Formula  System  Theory  Remark  Result
reaction Cu(cyclo[CH2CH2CHCHCH2CHCHCH])* → Cu* + cyclo[CH2CH2CHCHCH2CHCHCH]* on Al/Cu-terminated η2-CuAl(001) (axes b < c < a)  -  optB88-vdW//rev-vdW-DF2  the same calculation in rev-vdW-DF2 missed its lab check; the saddle has no imaginary mode on a rigid slab  energy barrier for the surface reaction from the adsorbed initial state 0.16 eV
cleavage by HF with H3PO4 of the Si–N bond of Si(OSiH3)3–NHSiH3, a silicon oxynitride cluster, in aqueous medium  1 M pre-complexed etchant, +3 explicit H2O, associative route  ωB97M-V/SMD//B3LYP-D4  this method missed its lab check; ωB97M-V's Si-N barriers are far below those from measured etch rates  Gibbs free energy of activation ΔG‡ at 25 °C for the greatest climb from the reactants or any previously reached minimum 55.8 kJ/mol; common logarithm of the transition-state theory (TST) rate per bond per second with 1 molar pre-associated etchant at 25 °C 3.0